MgHg$_{2}$N$_{2}$ [I4/mcm]
functional: DFT (PBE)
remark: without LO-TO splitting
highest-frequency Γ mode without LO–TO splitting: 602 cm-1

TiTaWCo$_{9}$ [P3m1], +2.4% uniaxial strain along [0001]
functional: DFT (r2SCAN)
mean atomic volume: 12 A^3/atom